Computed values

A Zn atom (bonded to 4 O and 1 H; to 4 O without the defect; 1.78 Å from the defect) at an O vacancy holding one H (charge +1; as H on metal; the missing O was bonded to 1 Ga and 2 Zn; nearest metals Zn at 1.6 Å, Zn at 1.9 Å, Ga at 2.8 Å, Ga at 3.2 Å and Ga at 3.4 Å) in non-crystalline Ga-Zn oxide of metal composition Ga:Zn = 1:1 was studied in HSE06 on r²SCAN geometries (remark: such values missed their lab check; a learned potential made the glass; includes a lasting rearrangement of the glass), where its quadrupole coupling C_Q of ⁶⁷Zn equals -17.2 MHz.
Within LAK on r²SCAN geometries, a Zn atom (bonded to 4 O; 3.85 Å from the defect) at an O vacancy holding two H (charge 0; as two H on metals; the missing O was bonded to 2 In and 2 Zn; nearest metals Zn at 1.9 Å, In at 2.4 Å, Zn at 2.6 Å, In at 2.8 Å and Zn at 3.0 Å) in non-crystalline In-Zn oxide of metal composition In:Zn = 1:2 (remark: such values missed their lab check; a learned potential made the glass) is found to have a quadrupole coupling C_Q of ⁶⁷Zn of 28.2 MHz.
Within r²SCAN, a Zn atom (bonded to 4 O; 2.19 Å from the defect) at an O vacancy (charge +2; the missing O was bonded to 1 In and 3 Zn; nearest metals Zn at 2.2 Å, Zn at 2.2 Å, Zn at 2.3 Å, In at 2.4 Å and Zn at 3.0 Å) in a-In–Ga–Zn–O with cation ratio In:Ga:Zn = 1:3:6 (remark: such values missed their lab check; a learned potential made the glass; includes a lasting rearrangement of the glass) is found to have a quadrupole coupling C_Q of ⁶⁷Zn of 20.6 MHz and a field-gradient asymmetry η of 0.74.
Within HSE06 on r²SCAN geometries, a Zn atom (bonded to 4 O at 1.98 to 2.03 Å) in non-crystalline In-Zn oxide of metal composition In:Zn = 1:5 (defect-free, quenched sample 5) (remark: such values missed their lab check; a learned potential made the glass) is found to have a quadrupole coupling C_Q of ⁶⁷Zn of 21.6 MHz.
Within r²SCAN, a Zn atom (bonded to 4 O at 1.90 to 2.07 Å) in non-crystalline In-Zn oxide of metal composition In:Zn = 5:1 (defect-free, quenched sample 3) (remark: such values missed their lab check; a learned potential made the glass; the sign means little, as η is near 1) is found to have a quadrupole coupling C_Q of ⁶⁷Zn of -18.3 MHz and a field-gradient asymmetry η of 0.93.
A Zn atom (bonded to 4 O at 1.91 to 2.04 Å) in non-crystalline In-Zn oxide of metal composition In:Zn = 1:3 (defect-free, quenched sample 6) was studied in r²SCAN (remark: such values missed their lab check; a learned potential made the glass), where its quadrupole coupling C_Q of ⁶⁷Zn equals -10.2 MHz and its field-gradient asymmetry η equals 0.80.
A Zn atom (bonded to 3 O; to 4 O without the defect; 2.28 Å from the defect) at an O vacancy with one H 2.8 Å away (charge -1; as H on metal; the missing O was bonded to 1 Ga and 2 Zn; the metals nearest to the vacant site are Zn at 1.5 Å, Ga at 1.6 Å, Zn at 1.9 Å, Zn at 3.2 Å and Zn at 3.5 Å) in non-crystalline Ga-Zn oxide of metal composition Ga:Zn = 1:5 was studied in r²SCAN (remark: such values missed their lab check; a learned potential made the glass; metals trap two of the electrons, and in HSE06 such forms are almost never as stable as charge +1), where its quadrupole coupling C_Q of ⁶⁷Zn equals 45.8 MHz and its field-gradient asymmetry η equals 0.48.
Within LAK on r²SCAN geometries, a Zn atom (bonded to 4 O; to 3 O without the defect; 3.50 Å from the defect) at an O vacancy with one H 2.2 Å away (charge -1; as H on metal; the missing O was bonded to 3 Ga; the metals nearest to the vacant site are Ga at 1.6 Å, Ga at 1.6 Å, Ga at 2.5 Å, Ga at 3.2 Å and Ga at 3.3 Å) in a-In–Ga–Zn–O with cation ratio In:Ga:Zn = 1:3:2 (remark: such values missed their lab check; a learned potential made the glass; metals trap two of the electrons, and in HSE06 such forms are almost never as stable as charge +1) is found to have a quadrupole coupling C_Q of ⁶⁷Zn of 28.6 MHz.
A Zn atom (bonded to 4 O at 1.86 to 2.17 Å) in non-crystalline Ga-Zn oxide of metal composition Ga:Zn = 2:1 (defect-free, quenched sample 5) was studied in r²SCAN (remark: such values missed their lab check; a learned potential made the glass), where its quadrupole coupling C_Q of ⁶⁷Zn equals 35.5 MHz and its field-gradient asymmetry η equals 0.57.
A Zn atom (bonded to 4 O; 2.91 Å from the defect) at interstitial H (charge -1; as H on metal; nearest metals In at 1.9 Å, In at 2.0 Å, Zn at 2.9 Å, In at 3.1 Å and In at 3.1 Å) in non-crystalline In-Zn oxide of metal composition In:Zn = 2:1 was studied in r²SCAN (remark: such values missed their lab check; a learned potential made the glass; usually not the lowest form at this charge; the sign means little, as η is near 1), where its quadrupole coupling C_Q of ⁶⁷Zn equals 20.5 MHz and its field-gradient asymmetry η equals 0.96.
Within r²SCAN, a Zn atom (bonded to 3 O; to 4 O without the defect; 2.36 Å from the defect) at an O vacancy holding two H (charge +2; as one H on metal and a hydroxyl; the missing O was bonded to 4 Zn; nearest metals Zn at 1.8 Å, Zn at 1.9 Å, Zn at 2.1 Å, Zn at 2.4 Å and Zn at 3.4 Å) in non-crystalline Ga-Zn oxide of metal composition Ga:Zn = 1:2 (remark: such values missed their lab check; a learned potential made the glass) is found to have a quadrupole coupling C_Q of ⁶⁷Zn of 46.3 MHz and a field-gradient asymmetry η of 0.60.
Within r²SCAN, a Zn atom (bonded to 4 O at 1.95 to 2.00 Å) (the lower in coupling of 2 such) in amorphous In-Zn oxide (In:Zn = 1:1) (defect-free, quenched sample 7) (remark: such values missed their lab check; a learned potential made the glass) is found to have a quadrupole coupling C_Q of ⁶⁷Zn of -8.8 MHz and a field-gradient asymmetry η of 0.79.
Within HSE06 on r²SCAN geometries, a Zn atom (bonded to 4 O at 1.89 to 2.00 Å) in amorphous In-Ga-Zn oxide (In:Ga:Zn = 2:1:3) (defect-free, quenched sample 5) (remark: such values missed their lab check; a learned potential made the glass) is found to have a quadrupole coupling C_Q of ⁶⁷Zn of -20.1 MHz.
Within LAK on r²SCAN geometries, a Zn atom (bonded to 5 O; 2.50 Å from the defect) at interstitial H (charge -1; as a hydroxyl; nearest metals In at 2.5 Å, In at 2.5 Å, Zn at 2.5 Å, In at 2.6 Å and In at 2.7 Å) in a-In–Ga–Zn–O with cation ratio In:Ga:Zn = 5:1:3 (remark: such values missed their lab check; a learned potential made the glass; it may ionize in a larger cell; metals trap two of the electrons, and in HSE06 such forms are almost never as stable as charge +1; includes a lasting rearrangement of the glass) is found to have a quadrupole coupling C_Q of ⁶⁷Zn of -25.6 MHz.
Within HSE06 on r²SCAN geometries, a Zn atom (with a share of the trapped electrons; neighbours O at 2.03, 2.04 and 2.07 Å; nearest metal In at 2.64 Å; 5.49 Å from the defect) at interstitial H (charge -1; as a hydroxyl; nearest metals Ga at 2.6 Å, Ga at 2.7 Å, In at 2.9 Å, Ga at 3.0 Å and Ga at 3.4 Å) in InGaZnO4 in the amorphous state (remark: such values missed their lab check; a learned potential made the glass; metals trap two of the electrons, and in HSE06 such forms are almost never as stable as charge +1; includes a lasting rearrangement of the glass) is found to have a quadrupole coupling C_Q of ⁶⁷Zn of 20.5 MHz and a field-gradient asymmetry η of 0.48.
A Zn atom (bonded to 4 O; 3.50 Å from the defect) at interstitial H (charge -1; as H on metal; nearest metals Zn at 1.7 Å, Zn at 1.7 Å, In at 3.2 Å, In at 3.2 Å and Zn at 3.5 Å) in a-In–Ga–Zn–O with cation ratio In:Ga:Zn = 2:1:2 was studied in LAK on r²SCAN geometries (remark: such values missed their lab check; a learned potential made the glass; usually not the lowest form at this charge), where its quadrupole coupling C_Q of ⁶⁷Zn equals 21.5 MHz.
Within HSE06 on r²SCAN geometries, a Zn atom (bonded to 4 O and 1 H; to 5 O without the defect; 2.11 Å from the defect) at an O vacancy holding one H (charge +1; as H on metal; the missing O was bonded to 2 Ga and 1 Zn; nearest metals Ga at 1.6 Å, Zn at 2.3 Å, Ga at 2.8 Å, Ga at 2.8 Å and Ga at 3.2 Å) in non-crystalline Ga-Zn oxide of metal composition Ga:Zn = 5:1 (remark: such values missed their lab check; a learned potential made the glass) is found to have a quadrupole coupling C_Q of ⁶⁷Zn of -16.6 MHz.
A Zn atom (bonded to 4 O; 3.74 Å from the defect) at an O vacancy with one H 3.4 Å away (charge -1; as H on metal; the missing O was bonded to 1 Ga and 2 Zn; the metals nearest to the vacant site are Zn at 1.6 Å, Zn at 1.7 Å, Zn at 2.1 Å, Zn at 2.2 Å and Zn at 3.3 Å) in a-In–Ga–Zn–O with cation ratio In:Ga:Zn = 1:1:4 was studied in HSE06 on r²SCAN geometries (remark: such values missed their lab check; a learned potential made the glass; it may ionize in a larger cell; metals trap two of the electrons, and in HSE06 such forms are almost never as stable as charge +1; includes a lasting rearrangement of the glass), where its quadrupole coupling C_Q of ⁶⁷Zn equals -22.9 MHz.